Simulation summary

We ran DD-RSH-CAM on Mg on In's site in In2Se2S (I41md) (remark: further charges may be stable) and found that its (0/1+) donor level above the valence band is 0.83 eV, its (0/1+) donor level below the conduction band is 2.26 eV, its (1−/0) acceptor level above the valence band is 0.87 eV and its (1−/0) acceptor level below the conduction band is 2.22 eV.

When a substitutional C impurity complexed with the Fe interstitial in Si is calculated with DFT (r2SCAN), the (0/1+) donor level above the valence band is 0.23 eV.

When a substitutional Mn impurity at the Y site in monoclinic Ba2Y2O5 (C2/m, monoclinic) is calculated with r2SCAN with HSE06 band edges (remark: further charges may be stable), the (0/1+) donor level above the valence band is 1.77 eV, the (0/1+) donor level below the conduction band is 2.58 eV, the (1−/0) acceptor level above the valence band is 2.44 eV and the (1−/0) acceptor level below the conduction band is 1.91 eV.

When C on N's site in Zr2N2Se (P63/mmc) is calculated with hybrid DFT (HSE06), the (2+/3+) triple donor level above the valence band is 0.10 eV and the (2+/3+) triple donor level below the conduction band is 1.06 eV.

When Ge vacancy in La3CuGeSe7 (P63) is calculated with r2SCAN+rVV10 with HSE06 band edges, the (1+/2+) double donor level above the valence band is 0.55 eV, the (1+/2+) double donor level below the conduction band is 1.59 eV, the (0/1+) donor level above the valence band is 0.85 eV, the (0/1+) donor level below the conduction band is 1.29 eV, the (2−/0) transition level above the valence band is 0.93 eV and the (2−/0) transition level below the conduction band is 1.21 eV.

When Li vacancy in K2LiGaF6 (Fm-3m) is calculated with r2SCAN with HSE06 band edges (remark: further charges may be stable), the (1−/0) acceptor level above the valence band is 2.44 eV and the (1−/0) acceptor level below the conduction band is 6.59 eV.

We ran r2SCAN+rVV10 on a self-trapped electron polaron in orthorhombic C14H12Ag2N8S2 (Aea2, orthorhombic) (remark: the carrier may be free) and found that its polaron self-trapping energy is 0.23 eV, its energy level below the conduction band minimum is 0.63 eV, its energy cost of the lattice distortion is 0.36 eV and its hopping barrier is 0.23 eV.

When a (1 0 -1) slab of monoclinic LaAl3O6 (C2/c, monoclinic) (Al termination above 2 O) is calculated with DFT (r2SCAN), the calculated Eg,surf is 4.44 eV.

We ran DFT (r2SCAN) on a (0 0 1) slab of triclinic MgMo3S4 (P-1, triclinic) (MgS termination above S) and found that its direction-averaged surface stress (tensile positive) is -1.7 N/m.

We ran DFT (r2SCAN) on the (010) surface of Ti3Sn (Cmcm) (ending in Sn over Ti) and found that its surface energy γ is 1.49 J/m^2.

We ran r2SCAN with HSE06 band edges on an Al-on-S antisite defect in orthorhombic SrAl2S4 (Fddd, orthorhombic) (32h position, fractional coordinates 0.0, 0.25, 0.67) (remark: further charges may be stable) and found that its (1+/3+) transition level above the valence band is 1.90 eV, its (1+/3+) transition level below the conduction band is 2.91 eV, its (0/1+) donor level above the valence band is 2.50 eV, its (0/1+) donor level below the conduction band is 2.31 eV, its (2−/0) transition level above the valence band is 3.72 eV and its (2−/0) transition level below the conduction band is 1.10 eV.

When a random solid solution of CdxZn1−xS (x = 0.104) (P63mc, hexagonal) is calculated with hybrid DFT (HSE06), the calculated band-gap energy (incl. SOC) is 3.27 eV and the calculated band gap bowing parameter is 0.77 eV.

We ran hybrid DFT (HSE06) on the (101) surface of RbSn2Br5 (I4/mcm) (ending in half a plane of Br over Br and Sn, from the bulk band edges) and found that its electron affinity χ is 3.66 eV.

We ran hybrid DFT (HSE06) on a substitutional O impurity at the I site in tetragonal ThNI (P4/nmm, tetragonal) and found that its (1−/1+) transition level above the valence band is 1.17 eV and its (1−/1+) transition level below the conduction band is 2.55 eV.

We ran hybrid DFT (HSE06) on a random solid solution of HfxZr1−xSiO4 (x = 0.25) (I41/amd, tetragonal) and found that its band gap from the valence band maximum to the conduction band edge near k = (0.53, 0.43, 0.47) is 6.56 eV, its band gap to the lowest conduction band at (0.5, 0.5, 0) on the Brillouin zone boundary is 6.57 eV and its band gap from the valence band maximum to the conduction band edge near k = (0, 0, 0.16) is 6.85 eV.

When the H interstitial in tetragonal AgCu2PS4 (I-42m, tetragonal) is calculated with hybrid DFT (HSE06), the (1−/1+) transition level above the valence band is 1.25 eV and the (1−/1+) transition level below the conduction band is 1.29 eV.